Computed values

compound	case	functional	lowest Wiberg index of any molybdenum–chlorine bond	maximum Mo–Cl Wiberg bond index	WBI(Mo–OH)	smallest WBI between Mo and a coordinated water molecule	largest Mo–O(water) Wiberg bond index
aqueous-phase [MoCl3(OH)(H2O)2]−	geometry: octahedral, multiplicity: 4	ωB97M-V/SMD//B3LYP-D4 with no outer waters	0.51	0.58	0.65	0.24	0.26